First-principles data

ZnSc2SnO6 (space group R3) by DD-r²SCANH => strong-absorption onset (α = 10 μm⁻¹) 6.494 eV, optical reflectivity at a wavelength of 589 nm 10.01 %, real part of the complex refractive index at 589 nm 1.926, optical extinction coefficient at a wavelength of 589 nm 0.000, real part of the complex refractive index at 193 nm 2.449, optical extinction coefficient at a wavelength of 193 nm 0.134